{"compound": "Na₂Sr₃ThS₆", "space_group": "C2/m, monoclinic", "method": "r2SCAN+rVV10", "nearest neighbours (Th–S) [Å]": 2.80, "nearest neighbours (Sr–S) [Å]": 2.94, "nearest neighbours (Na–S) [Å]": 2.95}
{"compound": "AmSn₃I₈", "space_group": "P3m1, trigonal", "method": "r2SCAN+rVV10", "nearest neighbours (Sn–I) [Å]": 3.19, "nearest neighbours (Am–I) [Å]": 3.21}
{"compound": "BaSnAs2", "space_group": "I-42d", "method": "r2SCAN+rVV10", "nearest neighbours (Sn–As) [Å]": 2.59, "nearest neighbours (Ba–As) [Å]": 3.29}
{"compound": "Rb₄OIBr", "space_group": "Cmcm, orthorhombic", "method": "r2SCAN+rVV10", "nearest neighbours (Rb–O) [Å]": 2.66, "nearest neighbours (Rb–Br) [Å]": 3.62, "nearest neighbours (Rb–I) [Å]": 3.62}